Computed values

InAlAsSb (space group R3m) was studied in DFT-PBEsol, where its formation energy equals -0.14 eV/atom.